Simulation summary

Cs2KPa3S8 (Cm)
functional: r2SCAN+rVV10
nearest neighbours (Pa–S): 2.65 Å
nearest neighbours (K–S): 3.05 Å
nearest neighbours (Cs–S): 3.28 Å

SrRhCuGe2 (I-4m2)
functional: r2SCAN
unscreened plasma energy of free electrons: 5.07 eV
least unscreened plasma energy over polarisations: 4.96 eV
lowest plasmon: 14.20 eV
plasmonic quality −ε1/ε2 at 633 nm: 0.28
sunlight absorbed by an opaque piece: 42 %
daylight through a 10 nm film: 50 %